Simulation summary

When Sc-substituted wurtzite GaN (33.3% cation-site substitution) ((0001) film, equibiaxial strain -3%, one SQS realization (Ga$_{32}$Sc$_{16}$N$_{48}$), lowest unconstrained path found for polarization switching in 48 f.u.) is calculated with DFT-LDA (remark: not checked against measurements), the ΔE$_{sw}$ (switching barrier) is 95.2 meV per formula unit. We ran DFT (PBEsol) on Y-substituted wurtzite GaN (16.7% cation-site substitution) ((0001) film, equibiaxial strain -3%, one SQS realization (Ga$_{40}$Y$_8$N$_{48}$), lowest unconstrained path found for polarization switching in 48 f.u.) (remark: not checked against measurements) and found that its ΔE$_{sw}$ (switching barrier) is 93.1 meV per formula unit. We ran DFT (PBEsol) on La-substituted wurtzite Ga$_{0.75}$Sc$_{0.25}$N (4.17% cation-site substitution) (zero stress, one Ga$_{34}$Sc$_{12}$La$_2$N$_{48}$ SQS supercell, coherent switching path through the planar layered-hexagonal structure) (remark: not checked against measurements) and found that its ΔE$_{sw}$ (switching barrier) is 241.6 meV per formula unit, its energy offset of the reversed-polarization state from the starting state, without dopant migration is 6.0 meV per formula unit and its half of the polarisation reversal 2P_s along the c-axis is 117.2 μC cm⁻². We ran DFT-LDA on wurtzite Al0.67Sc0.33N with Ga on 16.7% of the cation sites ((0001) film at +3% biaxial strain, one quasi-random Al24Sc16Ga8N48 cell, uniform polarization reversal through the layered hexagonal structure) (remark: not checked against measurements) and found that its ΔE$_{sw}$ (switching barrier) is 70.4 meV per formula unit and its energy offset of the reversed-polarization state from the starting state, without dopant migration is 3.1 meV per formula unit. When wurtzite GaN with 8.33% Zn and 8.33% Si on the cation sublattice (zero stress, one Ga$_{40}$Zn$_4$Si$_4$N$_{48}$ SQS supercell, coherent switching path through the planar layered-hexagonal structure) is calculated with DFT (r2SCAN) (remark: not checked against measurements), the ΔE$_{sw}$ (switching barrier) is 468.3 meV per formula unit, the energy offset of the reversed-polarization state from the starting state, without dopant migration is 0.7 meV per formula unit and the half of the polarisation reversal 2P_s along the c-axis is 135.0 μC cm⁻². When wurtzite GaN with 16.7% Zn and 16.7% Zr on the cation sublattice (zero stress, one Ga$_{32}$Zn$_8$Zr$_8$N$_{48}$ SQS supercell, coherent switching path through the planar layered-hexagonal structure) is calculated with DFT-LDA (remark: not checked against measurements), the ΔE$_{sw}$ (switching barrier) is 269.6 meV per formula unit, the energy offset of the reversed-polarization state from the starting state, without dopant migration is -4.7 meV per formula unit and the half of the polarisation reversal 2P_s along the c-axis is 123.2 μC cm⁻². We ran DFT (PBEsol) on wurtzite AlN with Sc on 27.1% of the cation sites ((0001) film at +1% biaxial strain, one quasi-random Al35Sc13N48 cell, lowest unconstrained path found for polarization reversal in 48 formula units) (remark: not checked against measurements) and found that its ΔE$_{sw}$ (switching barrier) is 62.0 meV per formula unit. When HfO$_2$:(La,Nb) in the polar Pca2₁ phase, on 12.5% and 12.5% of cation sites respectively (stress-free, one SQS (Hf$_{24}$La$_4$Nb$_4$O$_{64}$), homogeneous switching, polar layers become spacers and spacers become polar) is calculated with r2SCAN+rVV10 (remark: not checked against measurements), the ΔE$_{sw}$ (switching barrier) is 25.4 meV per formula unit, the energy offset of the reversed-polarization state from the starting state, without dopant migration is -13.8 meV per formula unit and the half of the polarisation reversal 2P_s along the c-axis is 49.5 μC cm⁻². When Pca2₁ ZrO$_2$ with 6.25% Si on the cation sites ((001)-oriented film at -1% epitaxial strain, biaxial, one Zr$_{30}$Si$_2$O$_{64}$ special quasirandom structure, uniform switching through the t-phase) is calculated with HSE06 on r2SCAN+rVV10 geometries (remark: not checked against measurements), the ΔE$_{sw}$ (switching barrier) is 30.3 meV per formula unit. When Gd-substituted wurtzite AlN (33.3% cation-site substitution) ((0001) film, equibiaxial strain +2%, one SQS realization (Al$_{32}$Gd$_{16}$N$_{48}$), lowest unconstrained path found for polarization switching in 48 f.u.) is calculated with DFT (r2SCAN) (remark: not checked against measurements), the ΔE$_{sw}$ (switching barrier) is 26.2 meV per formula unit. We ran DFT-LDA on Sc-substituted wurtzite AlN (33.3% cation-site substitution) ((0001) film with ε$_{xx}$ = ε$_{yy}$ = 0% in the film plane, one Al$_{32}$Sc$_{16}$N$_{48}$ SQS supercell, all dipoles reversed together via the layered hexagonal structure) (remark: not checked against measurements) and found that its ΔE$_{sw}$ (switching barrier) is 176.7 meV per formula unit and its energy offset of the reversed-polarization state from the starting state, without dopant migration is 1.3 meV per formula unit. We ran DFT (PBEsol) on Sc,F-codoped polar orthorhombic HfO$_2$ (Pca2₁) with Sc on 6.25% of cation sites and F on 3.12% of anion sites (unstressed, one Hf$_{30}$Sc$_2$O$_{62}$F$_2$ SQS, uniform polarization inversion, polar → tetragonal → reversed polar) (remark: not checked against measurements) and found that its ΔE$_{sw}$ (switching barrier) is 81.8 meV per formula unit, its energy offset of the reversed-polarization state from the starting state, without dopant migration is 6.4 meV per formula unit and its half of the polarisation reversal 2P_s along the c-axis is 51.7 μC cm⁻². When polar orthorhombic (Pca21) HfO2 with Sc on 18.8% of the cation sites and compensating vacancies on 4.69% of the O sites (stress-free, one quasi-random Hf26Sc6O61 cell, uniform polarization reversal with the polar and spacer layers swapping roles) is calculated with HSE06 on r2SCAN+rVV10 geometries (remark: not checked against measurements; the polar phase is strongly distorted; a more distorted form of the stress-free polar phase is lower), the ΔE$_{sw}$ (switching barrier) is 45.9 meV per formula unit. When zinc-doped ZrO$_2$ in the polar Pca2_1 phase, Zn on 6.25% of cation sites with compensating V_O on 3.12% of O sites (stress-free, single Zr$_{30}$Zn$_2$O$_{62}$ special quasirandom structure, collective polarization reversal through the Pbcm intermediate with oxygen crossing the cation planes) is calculated with DFT-LDA (remark: not checked against measurements; includes an atom's hop to another site), the ΔE$_{sw}$ (switching barrier) is 131.7 meV per formula unit, the energy offset of the reversed-polarization state from the starting state, without dopant migration is 24.5 meV per formula unit and the half of the polarisation reversal 2P_s along the c-axis is 72.7 μC cm⁻². We ran r2SCAN+rVV10 on dysprosium-doped HfO$_2$ in the polar Pca2_1 phase, Dy on 6.25% of cation sites with compensating V_O on 1.56% of O sites (stress-free, single Hf$_{30}$Dy$_2$O$_{63}$ special quasirandom structure, collective polarization reversal through the Pbcm intermediate with oxygen crossing the cation planes) (remark: not checked against measurements) and found that its ΔE$_{sw}$ (switching barrier) is 162.5 meV per formula unit, its energy offset of the reversed-polarization state from the starting state, without dopant migration is 3.3 meV per formula unit and its half of the polarisation reversal 2P_s along the c-axis is 67.1 μC cm⁻². We ran r2SCAN+rVV10 on magnesium-doped Hf$_{0.5}$Zr$_{0.5}$O$_2$ in the polar Pca2_1 phase, Mg on 3.12% of cation sites with compensating V_O on 1.56% of O sites ((111) film, -1% biaxial strain, Zr$_{16}$Hf$_{15}$MgO$_{63}$ SQS cell, homogeneous polarization switching with polar and spacer layers interchanged) (remark: not checked against measurements) and found that its ΔE$_{sw}$ (switching barrier) is 56.3 meV per formula unit, its energy offset of the reversed-polarization state from the starting state, without dopant migration is 21.4 meV per formula unit, its half of the polarisation reversal 2P_s along the c-axis is 52.3 μC cm⁻² and its P$_s$ along the film normal is 30.8 μC cm⁻². We ran HSE06 on r2SCAN+rVV10 geometries on scandium-doped ZrO$_2$ in the polar Pca2_1 phase, Sc on 6.25% of cation sites with compensating V_O on 1.56% of O sites ((111) film, equibiaxial strain 0%, one SQS realization (Zr$_{30}$Sc$_2$O$_{63}$), lowest unconstrained path found for polarization switching in 32 f.u.) (remark: not checked against measurements; its saddle is one of uniform reversal) and found that its ΔE$_{sw}$ (switching barrier) is 29.1 meV per formula unit. We ran HSE06 on r2SCAN+rVV10 geometries on wurtzite ZnO with Mg on 58.3% of the cation sites (stress-free, one quasi-random Mg28Zn20O48 cell, uniform polarization reversal through the layered hexagonal structure) (remark: not checked against measurements) and found that its ΔE$_{sw}$ (switching barrier) is 35.5 meV per formula unit. When Pca2₁ Hf$_{0.5}$Zr$_{0.5}$O$_2$ with 6.25% Ce on the cation sites ((001) film, -3% biaxial strain, Hf$_{15}$Zr$_{15}$Ce$_2$O$_{64}$ SQS cell, homogeneous polarization switching with polar and spacer layers interchanged) is calculated with r2SCAN+rVV10 (remark: not checked against measurements), the ΔE$_{sw}$ (switching barrier) is 53.2 meV per formula unit, the energy offset of the reversed-polarization state from the starting state, without dopant migration is -0.8 meV per formula unit and the half of the polarisation reversal 2P_s along the c-axis is 60.5 μC cm⁻². When B-substituted wurtzite GaN (16.7% cation-site substitution) ((0001) film, equibiaxial strain 0%, one SQS realization (Ga$_{40}$B$_8$N$_{48}$), lowest unconstrained path found for polarization switching in 48 f.u.) is calculated with DFT-LDA (remark: not checked against measurements), the ΔE$_{sw}$ (switching barrier) is 117.2 meV per formula unit. We ran HSE06 on r2SCAN+rVV10 geometries on wurtzite AlN with 25% Ca and 25% Zr on the cation sublattice (zero stress, one Al$_{24}$Ca$_{12}$Zr$_{12}$N$_{48}$ SQS supercell, coherent switching path through the planar layered-hexagonal structure) (remark: not checked against measurements) and found that its ΔE$_{sw}$ (switching barrier) is 108.4 meV per formula unit. We ran r2SCAN+rVV10 on Sc-substituted wurtzite AlN (50% cation-site substitution) (zero stress, one Al$_{24}$Sc$_{24}$N$_{48}$ SQS supercell, coherent switching path through the planar layered-hexagonal structure) (remark: not checked against measurements) and found that its ΔE$_{sw}$ (switching barrier) is 17.1 meV per formula unit and its energy offset of the reversed-polarization state from the starting state, without dopant migration is 2.0 meV per formula unit. When Pca2₁ Hf$_{0.5}$Zr$_{0.5}$O$_2$ with 6.25% Ge on the cation sites ((001)-oriented film at +1% epitaxial strain, biaxial, one Hf$_{15}$Zr$_{15}$Ge$_2$O$_{64}$ special quasirandom structure, uniform switching through the t-phase) is calculated with r2SCAN+rVV10 (remark: not checked against measurements; the tetragonal structure is distorted), the ΔE$_{sw}$ (switching barrier) is 29.0 meV per formula unit, the energy offset of the reversed-polarization state from the starting state, without dopant migration is 8.9 meV per formula unit and the half of the polarisation reversal 2P_s along the c-axis is 40.5 μC cm⁻². We ran r2SCAN+rVV10 on calcium-doped Hf$_{0.5}$Zr$_{0.5}$O$_2$ in the polar Pca2_1 phase, Ca on 3.12% of cation sites with compensating V_O on 1.56% of O sites ((111) film, -2% biaxial strain, Zr$_{16}$Hf$_{15}$CaO$_{63}$ SQS cell, homogeneous polarization switching with polar and spacer layers interchanged) (remark: not checked against measurements) and found that its ΔE$_{sw}$ (switching barrier) is 46.2 meV per formula unit, its energy offset of the reversed-polarization state from the starting state, without dopant migration is 26.6 meV per formula unit, its half of the polarisation reversal 2P_s along the c-axis is 52.0 μC cm⁻² and its P$_s$ along the film normal is 31.0 μC cm⁻². When ZrO$_2$:(Lu,Ta) in the polar Pca2₁ phase, on 6.25% and 6.25% of cation sites respectively (unstressed, one Zr$_{28}$Lu$_2$Ta$_2$O$_{64}$ SQS, uniform polarization inversion, polar → tetragonal → reversed polar) is calculated with HSE06 on r2SCAN+rVV10 geometries (remark: not checked against measurements; probably an upper bound), the ΔE$_{sw}$ (switching barrier) is 40.0 meV per formula unit. We ran HSE06 on r2SCAN+rVV10 geometries on Pca2₁ ZrO$_2$ with 6.25% Ce on the cation sites ((111) epitaxial film, biaxial strain of 0%, alloy modelled by one Zr$_{30}$Ce$_2$O$_{64}$ SQS, spatially uniform switching by oxygen transit through the metal planes, via Pbcm) (remark: not checked against measurements) and found that its ΔE$_{sw}$ (switching barrier) is 165.1 meV per formula unit. When Al$_{0.75}$Sc$_{0.25}$N (wurtzite), Ti content 12.5% of cation sites, compensating cation vacancies 4.17% of cation sites (zero stress, one Al$_{28}$Sc$_{12}$Ti$_6$N$_{48}$ SQS supercell, coherent switching path through the planar layered-hexagonal structure) is calculated with HSE06 on r2SCAN+rVV10 geometries (remark: not checked against measurements), the ΔE$_{sw}$ (switching barrier) is 43.3 meV per formula unit. We ran DFT (r2SCAN) on Sc-substituted wurtzite AlN (41.7% cation-site substitution) ((0001) film with ε$_{xx}$ = ε$_{yy}$ = -2% in the film plane, one Al$_{28}$Sc$_{20}$N$_{48}$ SQS supercell, all dipoles reversed together via the layered hexagonal structure) (remark: not checked against measurements) and found that its ΔE$_{sw}$ (switching barrier) is 331.0 meV per formula unit and its energy offset of the reversed-polarization state from the starting state, without dopant migration is -2.6 meV per formula unit. When polar orthorhombic (Pca21) Hf$_{0.5}$Zr$_{0.5}$O$_2$ ((111)-oriented film at 0% epitaxial strain, biaxial, one Hf$_{16}$Zr$_{16}$O$_{64}$ special quasirandom structure, uniform switching through the t-phase) is calculated with HSE06 on r2SCAN+rVV10 geometries (remark: not checked against measurements), the ΔE$_{sw}$ (switching barrier) is 60.0 meV per formula unit. We ran HSE06 on r2SCAN+rVV10 geometries on Pca2₁ HfO$_2$ with 6.25% Ti on the cation sites ((111) film, 0% biaxial strain, Hf$_{30}$Ti$_2$O$_{64}$ SQS cell, homogeneous polarization switching with polar and spacer layers interchanged) (remark: not checked against measurements; may be too low, as this method's own top may lie elsewhere) and found that its ΔE$_{sw}$ (switching barrier) is 36.4 meV per formula unit. We ran r2SCAN+rVV10 on polar orthorhombic (space group No. 29) HfO$_2$ co-substituted with Gd (6.25% of cation sites) and Ti (3.12% of cation sites) plus compensating O-site vacancies (1.56% of O sites) (unstressed, one Hf$_{29}$Gd$_2$TiO$_{63}$ SQS, uniform polarization inversion, polar → tetragonal → reversed polar) (remark: not checked against measurements; the tetragonal structure is distorted) and found that its ΔE$_{sw}$ (switching barrier) is 47.2 meV per formula unit, its energy offset of the reversed-polarization state from the starting state, without dopant migration is 2.6 meV per formula unit and its half of the polarisation reversal 2P_s along the c-axis is 48.6 μC cm⁻². When wurtzite GaN with Zn on 25% of the cation sites and Hf on 25% of the cation sites (stress-free, one quasi-random Ga24Zn12Hf12N48 cell, uniform polarization reversal through the layered hexagonal structure) is calculated with HSE06 on r2SCAN+rVV10 geometries (remark: not checked against measurements), the ΔE$_{sw}$ (switching barrier) is 193.2 meV per formula unit.